Computed values

| compound | space group | system | method | result |
|---|---|---|---|---|
| Mg₂SiO₄ | Cmc2₁, orthorhombic | point defect V_O⁰, 4a site (0, 0.25, 0.36), O-rich conditions | r2SCAN | unrelaxed E_form 6.84 eV; change in net magnetisation 0.0 μB |
| tetragonal BaMoO₄ | - | point defect V_O⁰, oxygen chemical potential at its upper limit | r2SCAN | unrelaxed E_form 5.50 eV; change in net magnetisation 0.0 μB |
| YBO3 | Cmcm | neutral Y vacancy, site 4a at 0 0 0, Y-rich | r2SCAN | unrelaxed E_form 16.32 eV; change in net magnetisation 1 μB |
| SrGaGe | P6₃/mmc, hexagonal | point defect V_Sr⁰, 2b lattice site, (x, y, z) = (0, 0, 0.25), Sr-rich chemical potential limit | r2SCAN | unrelaxed E_form 2.81 eV |
| Cu3GeO2(PO4)2 | P21/m | neutral Ge vacancy, Ge-rich | r2SCAN | unrelaxed E_form 10.55 eV; change in net magnetisation 2 μB |
| Sr2Cu2O5 | Pbam | neutral Sr vacancy, Sr-rich | r2SCAN | unrelaxed E_form 10.36 eV; change in net magnetisation 0.0 μB |
| MnP-type PdSn | - | point defect V_Sn⁰, tin chemical potential at its upper limit | r2SCAN | unrelaxed E_form 2.11 eV; change in net magnetisation 0.0 μB |
| YCu₂Si₂ | I4/mmm, tetragonal | point defect V_Si⁰, silicon chemical potential at its upper limit | r2SCAN | unrelaxed E_form 2.43 eV; change in net magnetisation 0.0 μB |